cubic NaKRbAs (F-43m, #216), on the lattice of RbKNaSb
functional: r2SCAN
theoretical smallest direct gap: 0.617 eV

Mg2Cd3S5 (Imm2), -1% biaxial strain in the (100) plane
functional: HISS
theoretical smallest direct gap: 3.315 eV

rhombohedral Zn2Mg2SSe3 (R3m, #160), on the lattice of Cd2Zn2SSe3
functional: r2SCAN
theoretical smallest direct gap: 2.016 eV

rhombohedral Al3In2N5 (R3m, #160), at 20 GPa
functional: evGW@r2SCAN
theoretical smallest direct gap: 2.689 eV

tetragonal PbCaSe2 (P4/mmm, #123), on the lattice of SrPbSe2
functional: TASK
theoretical smallest direct gap: 1.821 eV

hexagonal magnesium cyanamide (P63/mmc, #194), +6.75% shear strain between [1-100] and [0001]
functional: HISS
theoretical smallest direct gap: 6.172 eV

NaRhSe2 (R3m)
functional: HSE06
theoretical smallest direct gap: 1.777 eV
hole mass (harmonic mean over directions): 0.735 m_e

rhombohedral SnPb3S4 (R-3m, #166)
functional: GW (G0W0@r2SCAN)
theoretical smallest direct gap: 0.547 eV

tetragonal ZnHg2CdTe4 (P-4m2, #115), -1% biaxial strain in the (110) plane
functional: PBEsol+D3
remark: doubtful: the gap is so narrow that the bands may be crossed or inverted
theoretical smallest direct gap: 0.110 eV

trigonal Mg2Cd4Se5Te (P3m1, #156), at 0.5 GPa
functional: evGW0@r2SCAN
theoretical smallest direct gap: 1.408 eV

monoclinic strontium metavanadate (C2/m, #12), at 4 GPa
functional: DD-r2SCANH
theoretical smallest direct gap: 4.701 eV

Na3PSe4 (Pmn21), on the lattice of Ag3PSe4
functional: vdW-DF3-opt1
theoretical smallest direct gap: 1.478 eV